DFT results

OFR2 predicts that rhombohedral Sr2IrGe in R3m has a density of states N(E) averaged over approximately EF ± 0.2 eV of 0.858 states/eV per atom and a Fermi velocity averaged over the Fermi surface of 3.684 10⁵ m/s.
optB88-vdW gives orthorhombic PbGe2 in Imm2 a density of states N(E) averaged over approximately EF ± 0.2 eV of 0.176 states/eV per atom.
AM05+SOC gives orthorhombic Nb2BC in Amm2 (lattice parameters set to V2BC values) a density of states N(E) averaged over approximately EF ± 0.2 eV of 0.303 states/eV per atom.
DFT-PBEsol predicts that orthorhombic ordered In0.5Al0.5BSb2 in Pmm2 has a density of states N(E) averaged over approximately EF ± 0.2 eV of 0.081 states/eV per atom, a Voigt–Reuss–Hill shear modulus of 35.07 GPa, a modulus of elasticity (Hill average) of 89.55 GPa, a Poisson's ratio (Voigt–Reuss–Hill average) of 0.277, a calculated Vickers hardness (empirical relation) of 5.296 GPa and a vL (polycrystal) of 4.515 km s⁻¹.
optB88-vdW predicts that WRh in Pmma (-1.2% biaxial strain in the (010) plane) has a density of states N(E) averaged over approximately EF ± 0.2 eV of 0.713 states/eV per atom and a Fermi velocity averaged over the Fermi surface of 5.292 10⁵ m/s.
MS0 gives Heusler NbRu2Al (+0.5% (001) biaxial strain) a density of states N(E) averaged over approximately EF ± 0.2 eV of 0.034 states/eV per atom, an energy difference ΔE with respect to the unstrained lattice of 0.992 meV atom⁻¹ and a ⟨σ∥⟩ (tension positive) of 2.459 GPa.
DFT (LDA) gives tetragonal ZrNbW2Ge2 in P4mm (lattice parameters set to ZrNbV2Ge2 values) a density of states N(E) averaged over approximately EF ± 0.2 eV of 0.472 states/eV per atom.
DFT-PBEsol predicts that tetragonal BaZnSi3 in I-4m2 (lattice parameters set to BaZnAl3 values) has a density of states N(E) averaged over approximately EF ± 0.2 eV of 0.399 states/eV per atom, an unscreened plasma energy averaged over polarisation directions of 4.407 eV, an in-plane Drude plasma frequency of 4.762 eV, a Drude ħω_p (c-axis component) of 3.592 eV, a (ρλ)_avg over directions of 18.04 10⁻¹⁶ Ω m² and a basal-plane ρλ of 16.32 10⁻¹⁶ Ω m².
rev-vdW-DF2 predicts that orthorhombic CuSbSe in Pmn21 has a density of states N(E) averaged over approximately EF ± 0.2 eV of 0.337 states/eV per atom.
DFT-r2SCAN gives monoclinic PbSiGe2 in C2/m (+3% [010] uniaxial strain) a density of states N(E) averaged over approximately EF ± 0.2 eV of 0.051 states/eV per atom, an energy difference ΔE with respect to the unstrained lattice of 6.291 meV atom⁻¹ and a tension-positive uniaxial stress of 2.558 GPa.
r2SCAN-L gives tetragonal MnNi2Ga in P4/mmm a density of states N(E) averaged over approximately EF ± 0.2 eV of 0.404 states/eV per atom, a Fermi velocity averaged over the Fermi surface of 4.614 10⁵ m/s, a spin polarisation near the Fermi level of -31.19 % and a maximum local spin moment of 3.565 μ_B. Experimentally, MnNi2Ga (tetragonal martensite) has an ordered moment of 2.83 μB (for Mn, extrapolated to 0 K by fit, polarised neutron scattering).
DFT-r2SCAN gives tetragonal SrCr2C2 in I4/mmm a density of states N(E) averaged over approximately EF ± 0.2 eV of 0.485 states/eV per atom, a spin polarisation near the Fermi level of 23.44 % and a maximum local spin moment of 1.820 μ_B.
DFT-HSE06 gives tetragonal Ca2La4Sn2CN in I4/mmm a density of states N(E) averaged over approximately EF ± 0.2 eV of 0.265 states/eV per atom.
r2SCAN+SOC predicts that monoclinic NbTi3C2 in Pm has a density of states N(E) averaged over approximately EF ± 0.2 eV of 0.685 states/eV per atom.
rev-vdW-DF2 gives ScY3Ag2 in P4/mmm a density of states N(E) averaged over approximately EF ± 0.2 eV of 1.044 states/eV per atom.
BEEF-vdW predicts that GdPdZn2Al in Imm2 has a density of states N(E) averaged over approximately EF ± 0.2 eV of 0.688 states/eV per atom, a spin polarisation near the Fermi level of -18.27 % and a maximum local spin moment of 6.747 μ_B.